Computed values

Task: estimate the r2SCAN+rVV10 result for NH4Te2·NH3 in P1.
Answer: N(E_F) 0.11 per eV per atom

Q: What does r2SCAN shifted to the HSE06 gap give for Np2ScNa3S6 in C2/m, No. 12?
A: The refractive index at 589 nm normal to the ab plane is 2.34, the refractive index n along [100] at λ = 589 nm is 2.92 and the index of refraction for b-polarized light (589 nm) is 2.91.

Task: estimate the DFT (r2SCAN) result for GaCu4Sc5 in P4/mmm, No. 123.
Answer: interband ε_2 at 3 eV 9.7 and interband ε_2 at 5 eV 9.0

Task: estimate the DFT (r2SCAN) result for pyrite-type MnSe2 in Pa-3.
Answer: maximum spin moment within an atomic sphere 4.34 μ_B and energy of the lowest competing magnetic order relative to the lowest altermagnetic order -2.7 meV per magnetic atom
Measurements on MnSe2 (Pa-3) find an ordered moment of 5 μB (pyrite, for Mn).

Q: What does DFT (r2SCAN) give for Y3GeC in Pnma?
A: The Y-4d N(E_F) per eV per Y atom is 0.60, the Ge-4s N(E_F) per eV per Ge atom is 0.016, the Ge-4p N(E_F) per eV per Ge atom is 0.14 and the C-2p N(E_F) per eV per C atom is 0.085.

Q: What does r2SCAN+U+rVV10 give for Co2RbCs3Br8 in P-3m1, No. 164?
A: The valence-band hole effective mass within the ab plane is 27 mₑ.

Task: estimate the r2SCAN+U result for MnBa3Sb2O9 in P-3m1, No. 164.
Answer: average spin moment m_s per Mn site including the moments it induces 5 μ_B

Task: estimate the DFT (r2SCAN) result for W2AgEuO8 in C2/m, No. 12.
Answer: onset of opposite-spin states below the top of the valence band 0.04 eV and energy separation between the spin-up and spin-down conduction band minima 3.00 eV